First-principles data

When Ta5Rh (Cmmm) is calculated with DFT-PBEsol, the polycrystalline longitudinal sound velocity is 4.422 km/s, the polycrystalline transverse sound velocity is 2.102 km/s and the elastic-constant Debye temperature TD is 274.6 K.